silicon diffusion via Si⁰-Si²⁺-O at the model A SiO2/Si(001) interface (entry 22, Si-Si bond length 2.38 Å, Si-O-Si bond angle 139°) | HSE06 (VASP, on relaxed structures, mesh: 4) | formation energy relative to the atom in crystalline Si 3.94 eV